Computed values

GaAs:Hg (F-43m, [Hg] = 1.4×10²¹ cm⁻³, 6.25% of the Ga sublattice), periodic dopant array, charge state q = 0, cell fixed to the undoped r2SCAN lattice, local symmetry -43m
functional: r²SCAN
remark: not checked against measurements
interatomic distance from Hg averaged over its first nearest neighbors (1NN): 2.580 Å
shift of Hg away from its nominal lattice site: 0.00 Å
mean bond distance between the atom to be replaced and its first neighbours in the perfect host crystal: 2.454 Å